La2O (Cmc21) by HSE -> calculated VBM–CBM gap 0.00 eV
Ag2CdTiTe4 (I-42m) by GGA-PBEsol -> K0 48 GPa
Sc2InAlN4 (Pm) by r²SCAN (remark: without LO-TO splitting) -> highest optical phonon frequency at Γ 677 1/cm
Mg2RuIn (P63/mmc) by r²SCAN -> E_form -0.08 eV atom⁻¹
ScSbS (P4/nmm) by GGA-PBEsol -> bulk resistivity × MFP, basal plane 9.684 10⁻¹⁶ Ω m², out-of-plane (c-axis) ρλ product 185.4 10⁻¹⁶ Ω m², Poisson's ratio (Voigt–Reuss–Hill average) 0.221, longitudinal sound speed in the polycrystalline material 5.018 km s⁻¹, polycrystalline transverse sound velocity 3.004 km s⁻¹, θD^el 354.8 K
Nb3RuCN2 (Immm) by r²SCAN -> average DOS within approximately ±0.2 eV of the Fermi level 0.584 states/eV per atom
PtCd3 (Pmmm) by r²SCAN -> D_calc 11.81 g/cm³, mean NN distance 2.890 Å, lattice parameter a 3.053 Å, unit cell dimension b 4.050 Å, c 6.053 Å, average of the 12 shortest interatomic distances from the Cd site 2.994 Å
Mg2AlNbO6 (R3) by HSE -> calculated VBM–CBM gap 5.40 eV